Computed values

With r²SCAN+rVV10//rev-vdW-DF2, we obtain for the reaction Si3H8* → SiH3SiH2SiH2* + H* on Si-terminated PtSi(011) (axes b < a < c) precovered with 3.8 CH2CHCH2 per nm² (1.58 nm² cell) (remark: the same calculation in rev-vdW-DF2 missed its lab check on clean surfaces' barriers; the saddle has no imaginary mode on a rigid slab; it binds differently on the clean surface) an energy of the transition state less that on the clean surface, both relative to the gas of 0.55 eV. With r²SCAN+rVV10, we obtain for the band of the O-H stretch of OH bonded to Hf and Si (one mode per cell) at the reacting site after the step O-H* + Hf(NEt2)4 → O-Hf(NEt2)3* + HNEt2 on α-cristobalite SiO2(101) surface with 4.9 single silanol groups per nm² (1.6 nm² cell) (remark: such values missed their lab check in r2SCAN+rVV10; the product may have lower forms) a harmonic wavenumber of 3689 cm-1, an anharmonic wavenumber (Morse estimate) of 3491 cm-1 and a harmonic wavenumber with D in place of H of 2686 cm-1. Calculations on Au on Ti's site in cubic SrTiO3 in Pm-3m (with the pure elements as reservoirs) with HSE06 (remark: a hybrid suits this metal reservoir poorly; not checked against measurements) yield a formation energy with Fermi level in mid gap of 11.72 eV, a most stable charge with Fermi level in mid gap of 1 e, a formation energy with Fermi level at valence band top (charge +1) of 10.06 eV, a formation energy with Fermi level at valence band top (charge -1) of 13.69 eV and a formation energy with Fermi level at valence band top (charge -3) of 18.42 eV. Calculations on the aqueous oxidation of the Ge-Si bond of GeH2(SiH3)-SiH3 (a cluster model of SiGe) by H2O2 (2 further explicit waters, etchant at 1 mol/L, multistep oxidation) with ωB97M-V/SMD//B3LYP-D4 (remark: this method missed its lab check; the change with temperature is unreliable; ωB97M-V's barriers for Ge and SiGe are far above those from measured etch rates) yield a Gibbs energy barrier at 80 °C (largest rise from the reactants or any minimum reached first) of 150.2 kJ/mol and a log10 of the Eyring rate per bond in s⁻¹ (80 °C, 1 mol/L of etchant) of -9.3.